Calculated properties

| crystal | system | theory | remark | core-level Si 2p3/2 binding energy (from the vacuum level of the adsorbate-free surface, calibrated to one measured line) [eV] | core-level Si 2p3/2 binding-energy shift (relative to the substrate's own line) [eV] |
|---|---|---|---|---|---|
| pristine β-Si3N4(10-10) | surface Si atom (bonded to 3 N, and to C of the adsorbate; 0.5 Å above the adsorbate-free surface's top heavy atom) beside reacted ZnEt2 (split into C2H5Zn (on N) and C2H5 (on Si)), coverage 0.76 × 10¹⁴ cm⁻² | HSE06 ΔSCF on r2SCAN+rVV10 geometries | its lab check passed, but had no case like this; other products may be lower | 107.22 | -0.21 |